Simulation summary

Compound & Space group & Theory & Bulk modulus B$_{0}$ [GPa] \\
\hline
ordered Sn$_{0.5}$Si$_{0.25}$Ge$_{0.25}$O$_{2}$ & Immm, orthorhombic & GGA-PBEsol & 225 \\